Calculated properties

Formula, Space group, Functional, Energy at which optical absorption first reaches 10 per micrometre [eV], Reflectance at 589 nm [%], Refractive index n (λ = 589 nm), Extinction coefficient at 589 nm, Refractive index n (λ = 193 nm), Extinction coefficient at 193 nm
HfZrTiPtS₈, No. 10, SOGGA11, 1.382, 44.16, 3.445, 2.218, 1.786, 1.630
Cd2PbSe2Te, P3m1, PBEsol, 1.628, 28.34, 3.108, 0.687, 1.495, 1.784